Calculations on tetragonal Al2Te2S (P41) with r2SCAN+rVV10 yield a net spin moment of 0.00 μB/atom.